Computed values

* one additional C atom incorporated in an amorphous MoN matrix, single cell, lowest-energy configuration, local environment Mo (2.06, 2.12, 2.16, 2.18, 2.22, 2.31 Å), no ZPE: RPBE on rescaled r²SCAN geometries (remark: not checked against measurements; a most stable site has a host atom moved to another place, and a lower one may have been missed; a learned potential made the glass) solution energy at the most stable site (per atom, from diamond) 0.56 eV
* dissociation of surface-bound cyclo[C(CHCH)CHCHCHCH] into cyclo[C(CHC)CHCHCHCH]* and H* on Ni2Al3(10-11) terminated by Al: optB88-vdW//rev-vdW-DF2 (remark: the same calculation in rev-vdW-DF2 missed its lab check) activation barrier from the adsorbed reactant 0.94 eV
* amorphous ternary oxide containing indium and gallium in a mole ratio of 1 to 2, Ga atom (bonded to 4 O; 3.57 Å from the defect) at interstitial H (charge -1; as H on metal; nearest metals Ga at 1.8 Å, In at 2.0 Å, In at 2.7 Å, Ga at 3.2 Å and In at 3.4 Å): DFT-r2SCAN (remark: not checked against measurements; a learned potential made the glass; usually not the lowest form at this charge; without the cell's charged background, about 0.2 eV higher per unit of positive charge; with the core hole its sign may differ) initial-state Ga 1s binding-energy shift (relative to its element's mean in the defect-free film) -0.11 eV, initial-state Ga 1s binding-energy shift (relative to the same atom without the defect) 0.00 eV
* the aqueous equilibrium [Co(H2O)6]²⁺ + C6H6NO6³⁻ ⇌ [Co(C6H6NO6)(H2O)2]⁻ + 4 H2O, ligand, in any protonation state: nitrilotriacetate: PBE0-D3(BJ)/SMD//B3LYP-D4 with no outer waters (remark: the same calculation in ωB97M-V/SMD missed its lab check; the method's mean absolute error on like measurements is 10.0 log units) log10 of the binding constant at 25 °C 31.7